According to transition-state theory on rev-vdW-DF2//r2SCAN+rVV10 (no better than guessing on published processes), the initial uptake of tricarbonyl(trimethylenemethane)ruthenium with no inhibitor on Ge(100)-(2×1), with one H on each dimer atom versus amorphous SiO2 with 4.1 OH per nm² (precursor at 10 Pa) (remark: this method missed its lab check on sticking probabilities; first steps on ideal surfaces, not a film's selectivity; one patch of a glass that a learned potential made; the limits are for a further step that takes 1 s or no time; the reference surface relaxed to a lower form; the slab has a lower form; this approach missed its lab check on selectivity) has a lower limit of log10 of the uptake rate on H-terminated Ge over that on SiO2 (250 °C) of -4.8, a lower limit of log10 of the uptake rate on H-terminated Ge over that on SiO2 (350 °C) of -3.8, a upper limit of log10 of the uptake rate on H-terminated Ge over that on SiO2 (250 °C) of -2.4 and a upper limit of log10 of the uptake rate on H-terminated Ge over that on SiO2 (350 °C) of 0.2.